{"formula": "freestanding HfO2 membrane with (011) faces and 8 cation layers, derived from the monoclinic P21/c polymorph", "case": "HF adsorbed on both faces, 1 per 37 Å² on each", "xc": "r2SCAN on r2SCAN+rVV10 geometries", "remark": "not checked against measurements; sensitive to the arrangement of H", "abs(E_vac(top face) − E_vac(bottom face)) [eV]": 0.00}
{"formula": "B_Si in CoSi2(111) (Si termination, depth 6.1 Å)", "xc": "rev-vdW-DF2", "remark": "a whole plane shifted sideways, so it may depend on the slab's size", "height h of B above the top atoms of the bare surface [Å]": -6.38, "B off-centering distance [Å]": 0.42, "B–Co nearest-neighbour distance [Å]": 2.04, "B–Si nearest-neighbour distance [Å]": 2.34, "Bader charge on B [e]": -0.24, "maximum host-atom displacement [Å]": 0.67}
{"formula": "isolated neutral W–Pb atom pair", "case": "lowest-energy electronic solution found, vs. two non-interacting atoms", "xc": "scalar-relativistic Hartree-Fock", "remark": "not checked against measurements", "interaction energy at a separation of 0.45 Å [eV]": 7980.6, "interaction energy at a separation of 0.5 Å [eV]": 5545.9, "interaction energy at a separation of 0.6 Å [eV]": 2861.9, "interaction energy at a separation of 0.7 Å [eV]": 1596.6, "interaction energy at a separation of 0.8 Å [eV]": 932.6, "interaction energy at a separation of 0.9 Å [eV]": 565.4}
{"formula": "a-InGaZnO4 obtained at a quenching rate of 270 K ps⁻¹", "case": "O atom (bonded to 1 In, 1 Ga and 1 Zn; 3.29 Å from the defect) at an O vacancy holding one H (charge -1; as H on metal; the missing O was bonded to 2 In and 2 Zn; nearest metals Zn at 1.9 Å, In at 2.0 Å, In at 2.5 Å, Zn at 2.8 Å and In at 3.5 Å)", "xc": "LAK on r2SCAN geometries", "remark": "such values missed their lab check; a learned potential made the glass; metals trap two of the electrons, and in HSE06 such forms are almost never as stable as charge +1; includes a lasting rearrangement of the glass", "¹⁷O quadrupole coupling C_Q (eQV_zz/h) [MHz]": 4.78}
{"formula": "beta-Ga2O3", "sg": "C2/m", "case": "F on O's site next to a vacancy of Ga, charge -1, spin 1/2, on the Ga site with 4 O at a mean 1.84 Å and the O site with 3 Ga at a mean 1.91 Å, about Cs symmetry, nucleus: Ga with 4 O at 1.83 to 1.87 Å, 3.23 Å from the atom with the most spin, mean of 2 alike", "xc": "DD-PBE0 on HSE06 geometries", "⁶⁹Ga quadrupole coupling constant [MHz]": 15.7, "Voronoi spin population of the atom [electrons]": -0.001}
{"formula": "AlN(10-10) surface with each top-layer Al capped by one NH2 and each top-layer N by one H", "case": "band of the bend of NH bonded to three Al (the 2nd highest in wavenumber of 4 such; one mode per cell) at the reacting site after the step N-H* + SiMe3(NMe2) → N-SiMe3* + HNMe2, 0.9 nm² surface cell", "xc": "rev-vdW-DF2", "remark": "not checked against measurements; the product may have lower forms", "IR intensity per cell from the dynamic dipole normal to the surface [km/mol]": 0.3}
{"formula": "Mg substituting for Ru at the Σ3 (112)[1-10] symmetric tilt grain boundary in CsCl-type RuAl", "case": "boundary loaded with 1.15 solute atoms per nm²", "xc": "PBEsol + Landauer transport", "remark": "the same calculation in r2SCAN missed its lab check on pure metals' clean boundaries; may not be converged", "excess specific resistance relative to the clean boundary [fΩ m²]": 0.232, "resistance-area product [fΩ m²]": 0.854, "mean electron reflectivity [%]": 53.8, "G/A (Landauer) [×10¹⁵ S/m²]": 0.6300}
{"formula": "S substituting for Mo at the coincidence interface of tetragonal MoSi2(110) with two sheets of graphene", "case": "substituting on the most open Mo site, one solute atom per 0.71 nm², matched at 4:13 surface cells, rotated by 13.9°, graphene strained by 2.1% and 1.8%", "xc": "r2SCAN+rVV10", "remark": "not checked against measurements; an idealized interface, with no sites tried inside the graphene; the solute relaxes over 1 Å off that site", "E_seg relative to a substitutional site in bulk MoSi2 (negative if bound) [eV]": -4.57}
{"formula": "solid Fe(C5H4Me)2", "case": "molecular crystal, space group P21/c, Z = 4 in the primitive cell", "xc": "rev-vdW-DF2", "remark": "this method missed its lab check on differences between like compounds; this functional's sublimation energies depend on the pseudopotentials", "electronic energy change on sublimation (no vibrational terms) [kJ mol⁻¹]": 92.1, "subl. enthalpy (298 K, ΔE_static − 2RT approximation) [kJ mol⁻¹]": 87.1, "cohesive energy of the crystal relative to unrelaxed molecules [kJ mol⁻¹]": 93.2, "energy of the gas-phase optimised molecule relative to the isolated molecule in its crystal conformation [kJ mol⁻¹]": -1.1}
{"formula": "regular Si-O bond near the interface of SiO2 on the polar faces of GaN", "case": "1.3 Å into the amorphous SiO2 from interface 1, the Ga face, (0001), of GaN against SiO2, total charge 0, reaction: among the atoms of Si-O + H2, a step that breaks Ga-O and H-H and forms Ga-H and O-H", "xc": "r2SCAN+rVV10", "remark": "one path at one site in one model; not checked against measurements", "initial-state energy relative to the isolated neutral site and gas-phase H2 [eV]": -0.14, "formation energy of the final state from the neutral site and gas-phase H2 [eV]": 0.08}
{"formula": "isolated Cu adatom at the B-type step (triangular microfacet) on Ru(0001)", "xc": "transition-state theory on PBEsol", "remark": "the same calculation in r2SCAN+rVV10 missed its lab check on barriers; the prefactor is assumed, and may be tenfold off", "step-down rate per path via exchange with a step-edge atom at 25 °C [s⁻¹]": 1.3e-08, "step-down rate per path via exchange with a step-edge atom at 100 °C [s⁻¹]": 0.00014, "step-down rate per path via exchange with a step-edge atom at 250 °C [s⁻¹]": 6.2, "step-down rate per path via exchange with a step-edge atom at 400 °C [s⁻¹]": 2300}
{"formula": "amorphous 3:2:1 indium-gallium-zinc oxide", "case": "O atom (of those within 4 Å) whose 1s level changes most at an O vacancy holding one H (charge -1; with two electrons trapped on metals)", "xc": "LAK on r2SCAN geometries", "remark": "such values missed their lab check; a learned potential made the glass; most sites may ionize in a larger cell; some sites include a lasting rearrangement of the glass; most sites are probably less stable than at charge +1", "mean absolute nuclear quadrupole coupling constant C_Q of oxygen-17 across 6 sites [MHz]": 3.25, "smallest absolute ¹⁷O quadrupole coupling constant C_Q among 6 sites [MHz]": 2.32, "greatest magnitude of C_Q = e²qQ/h for ¹⁷O among 6 sites [MHz]": 4.59, "¹⁷O C_Q magnitude std. dev. (1σ, 6 sites) [MHz]": 0.93}
{"formula": "gas-phase reaction Rh(C5Me5)(chd) + NH3 → Rh(NH2)(chd) + C5Me5H", "case": "chd: 1,3-cyclohexadiene", "xc": "transition-state theory on ωB97M(2)//PBE0-D3(BJ)", "remark": "not checked against measurements; the saddle lies below the separated products; the barrier from the reactants' complex may be much higher", "log10 of the pseudo-first-order rate constant in s⁻¹ at 100 Pa of co-reactant and 200 °C": -20.2, "log10 of the pseudo-first-order rate constant in s⁻¹ at 100 Pa of co-reactant and 300 °C": -16.3, "log10 of the pseudo-first-order rate constant in s⁻¹ at 100 Pa of co-reactant and 400 °C": -13.6}
{"formula": "reaction MoH2Cp2* → MoHCp2* + H* on Mo/N-terminated β-Mo2N(001)", "xc": "rev-vdW-DF2", "remark": "this method missed its lab check; it probably has a faster way to split", "activation energy from the adsorbed reactant [eV]": 0.46, "TS energy vs. gas-phase reactant [eV]": -3.43}
{"formula": "diamond cubic Si", "sg": "Fd-3m", "case": "Se on Si's site next to a vacancy of Si, charge +1, spin 1/2, about Cs symmetry, nucleus: Si with 4 Si at 2.35 to 2.36 Å, 5.89 Å from the atom with the most spin", "xc": "HSE06", "remark": "the isotropic part lacks core polarization", "²⁹Si A-tensor principal component of least magnitude [MHz]": -9.03, "²⁹Si A-tensor principal component of second-largest magnitude [MHz]": -9.40, "²⁹Si HF tensor principal value Aii (largest in magnitude) [MHz]": -14.7}
{"formula": "a-Ga-Zn-O (cation ratio Ga:Zn = 5:1)", "case": "O atom (bonded to 2 Ga and 1 Zn; 3.27 Å from the defect) at an O vacancy holding one H (charge +1; as H on metal; the missing O was bonded to 3 Ga; nearest metals Ga at 1.7 Å, Ga at 1.8 Å, Ga at 2.2 Å, Ga at 3.5 Å and Ga at 3.5 Å)", "xc": "r2SCAN", "remark": "not checked against measurements; a learned potential made the glass; without the cell's charged background, about 0.2 eV higher per unit of positive charge; with the core hole its sign may differ", "ΔEB(O 1s, initial state) with respect to the pristine-film O average [eV]": -0.54, "initial-state O 1s core-level binding energy shift relative to the same atom in the defect-free structure [eV]": 0.15}
{"formula": "bare Mo(110) surface", "case": "band of the up-and-down vibration of H bonded to three Mo (mixed with the in-plane vibration of H bonded to three Mo; one mode per cell) at the reacting site after the step EtSH → SEt* + H* (EtSH dissociates at a bond to H), 1.1 nm² surface cell", "xc": "PBEsol", "remark": "such values missed their lab check in r2SCAN+rVV10; the product may have lower forms", "band position (harmonic approximation) [cm^-1]": 1241}
{"formula": "one Ru atom adsorbed on two Mo monolayers grown pseudomorphically on W(110)", "xc": "RPBE", "remark": "the same calculation in r2SCAN+rVV10 missed its lab check on metal adatoms; the added element's arrangement is assumed", "E_ads (vs. isolated atom, negative = bound) [eV]": -5.715}
{"formula": "interstitial hydrogen at the commensurate Ru(0001)/NiAl(110) interface", "case": "0.93 nm² of interface per solute atom, supercell with 8:15 surface cells, rotation angle 30°, in-plane strains in Ru of -0.2% and -2.2%", "xc": "PBEsol", "remark": "the same calculation in r2SCAN missed its lab check; an idealized interface, with no sites tried inside the Ru; the conductor would break within itself first", "change in ideal work of separation per segregant atom, Rice-Wang thermodynamic model, segregant on the NiAl fracture surface (negative if embrittling) [eV]": -0.47}
{"formula": "wz-AlN with a cation-site Er concentration of 25%", "case": "σ = 0, single SQS configuration, Al36Er12N48", "xc": "PBEsol", "remark": "not checked against measurements", "a-axis length [Å]": 3.281, "lattice constant c [Å]": 5.103}
{"formula": "Al2Cu", "sg": "I4/mcm", "case": "lithium at the copper position, chemical-potential range limited by precipitation of the pure elements or by vacancies forming spontaneously, without other compounds as competing phases", "xc": "RPBE on r2SCAN geometries", "remark": "not checked against measurements", "solution energy of Li under Cu-rich conditions, relative to bulk Li [eV]": 0.58, "solution energy of Li under Al-rich conditions, relative to bulk Li [eV]": 0.13}
{"formula": "gaseous InH(SiMe3)", "case": "name: hydrido(trimethylsilyl)indium", "xc": "ωB97M-V//ωB97X-D3(BJ)", "remark": "not checked against measurements", "adiabatic ionisation potential (AIP) [eV]": 5.65}
{"formula": "gaseous CrBr4", "case": "name: chromium tetrabromide", "xc": "PBE0-D3(BJ)//ωB97X-D3(BJ)", "remark": "not checked against measurements; the double hybrid and the other functionals disagree", "IP_vert [eV]": 9.80}
{"formula": "gaseous Ge(OMe)", "case": "name: methoxogermanium", "xc": "binary-encounter-Bethe (BEB) theory on Hartree-Fock orbitals with an ωB97M-V threshold", "remark": "not checked against measurements", "total ionization cross section at an incident electron energy of 50 eV [Å²]": 7.82, "total ionization cross section at an incident electron energy of 70 eV [Å²]": 8.08, "total ionization cross section at an incident electron energy of 100 eV [Å²]": 7.73, "total ionization cross section at an incident electron energy of 200 eV [Å²]": 6.02, "total ionization cross section at an incident electron energy of 500 eV [Å²]": 3.50, "total ionization cross section at an incident electron energy of 1000 eV [Å²]": 2.11}